Computed values

Within DFT (PBEsol), VCrNi8 (space group P4/m) (+2.4% biaxial strain in the (001) plane) is found to have a mean atomic volume of 10.7 Å3/atom.